Simulation summary

r2SCAN molecular dynamics predicts that the recoil ejection of AlCl from the surface of initially bare α-Al2O3(0001), then modified (O replaced by 2 Cl: 2.9 per nm²) (kick along the outward normal to the group fragment of 1 Al and 1 Cl as a whole, which has 2 Al-O and 2 Al-Cl bonds to the surface and whose Al lies 1.64 Å below the highest atom, 1.37 nm² cell at 0 K, one trajectory after a recoil of 9.496 eV, the departing fragment being the kicked atoms with any ligands that hung on them, less any that have broken away) (remark: may be off, as the trajectory didn't conserve energy well) has a restoring force acting on the outgoing fragment, t = 104.2 fs of 0.49 eV/Å, a restoring force acting on the outgoing fragment, t = 127.23 fs of -0.42 eV/Å and a restoring force acting on the outgoing fragment, t = 149.17 fs of 3.96 eV/Å.